{"formula": "ThW2SiC", "sg": "Cmcm", "xc": "r²SCAN", "V/N [Å³/atom]": 16.9}
{"formula": "BiThO2(IO4)", "sg": "Pc", "xc": "r2SCAN+D4", "magnetic moment per atom [μ_B/atom]": 0.00}
{"formula": "Ga2ZrS4", "sg": "P3m1", "xc": "r2SCAN+rVV10", "density ρ [g/cc]": 3.81, "cohesive energy of the solid [eV atom⁻¹]": 4.68}
{"formula": "ThCuPO", "sg": "P4/nmm", "xc": "HSE06", "magnetic moment per atom [μ_B/atom]": 0.00}
{"formula": "Li3AlGeO5", "sg": "C2/c", "xc": "r²SCAN", "electronic part of the relative permittivity (ε_el)": 3.36, "lowest optical phonon frequency at Γ [cm-1]": 105, "highest zone-centre vibrational frequency including the LO shift [cm-1]": 811, "wavenumber of the lowest infrared-active vibration [cm-1]": 119, "zero-frequency birefringence": 0.92}
{"formula": "ordered PdCd0.5Zn0.5", "sg": "P4/mmm", "xc": "r²SCAN", "density ρ [g/cc]": 10.54, "energy relative to the most stable decomposition products [meV per atom]": -1, "cohesive energy of the solid [eV atom⁻¹]": 3.22, "DOS(E_F) [per eV per atom]": 0.22}
{"formula": "ZrSb", "sg": "P213", "xc": "PBEsol", "thermal pressure coefficient at 300 K (PBEsol) [MPa/K]": 3.00}
{"formula": "RbPN2", "sg": "I-42d", "case": "temperature: 300", "xc": "Boltzmann equation in PET-MAD, on a structure that the potential relaxed and DFT didn't", "proportion of lattice thermal conductivity due to interband phonon tunnelling at 300 K (Boltzmann transport, machine-learned interatomic potential) [%]": 12, "MLIP-BTE ratio of four-phonon to total scattering for heat-conducting modes at T = 300 K [%]": 25, "MFP below which phonons contribute 50% of κ_lat at 300 K (ML potential, BTE) [nm]": 3.9}